First-principles data

Formula  Symmetry  Case  Method  Remark  Result
Mn4FePtNi4 intermetallic  -  (110) slab, thickness t ≈ 9 Å (ordered-cell indices)  PBEsol  -  lattice parameter a 2.768 Å; b-axis length 9.378 Å; average distance from each atom to its closest neighbor 2.441 Å; thickness between the outermost atoms 8.406 Å
Hf2S2TeSe  -  2D sheet  PBEsol  -  ionization potential (IP) 5.28 eV
tetragonal niobium silicide Nb3Si2  P4/mbm  -  r2SCAN  -  density of electronic states g(E) within roughly 0.2 eV on either side of the Fermi level 0.599 states/eV per atom
BaEu2NiO5  Immm  (100) surface, 7.5 Å film  MACE-MPA-0 (machine-learned potential)  -  surface energy γ 1.09 J/m^2
Ti2Al3  P4/m  (110) surface, 13.3 Å film  PBEsol  -  density of electronic states g(E) within roughly 0.2 eV on either side of the Fermi level 0.837 states/eV per atom
orthorhombic Ru6Ta5MoNi4 intermetallic  Fmm2  -  r2SCAN  -  V/N 14.3 Å³/atom
rock-salt chromium mononitride  Fm-3m  -  HSE12  not the ground state  total magnetic moment per atom 1.49 μB/atom
tetragonal barium lanthanum iron sulfide BaLa2FeS5  I4/mcm  V_{Fe}^{0} defect, supercell size: 36 atoms  HSE06  doubtful  calculated largest eigenvalue gap in the neighborhood of the Fermi level 1.039 eV